{"formula": "BaYLiTe3", "sg": "P21/m", "xc": "GGA-PBEsol", "theoretical direct band gap [eV]": 0.776}